NbRuGe (space group P-62m) by r²SCAN -> free-carrier plasma energy without interband screening 2.80 eV, lowest bare plasma energy over all polarisations 2.02 eV, lowest plasmon energy 7.86 eV, solar absorptivity of the opaque material 41 %, fraction of daylight transmitted by a 10-nm-thick film 13 %, spectral extent of optical hyperbolicity 0.00 eV
CaMg5Bi4 (space group P-3m1) by r2SCAN+rVV10 shifted to the HSE06 gap -> long-wavelength refractive index 3.62, ε∞ 13.1, real refractive index (589 nm) 4.49, Δn(λ → ∞) 0.179, birefringence at 589 nm 0.130, direct-transition absorption onset at α = 1 × 10⁴ cm⁻¹ 0.96 eV